First-principles data

## Sr6CaZrB6O18 in R-3, no. 148
r2SCAN+rVV10 results
bulk modulus K: 78 GPa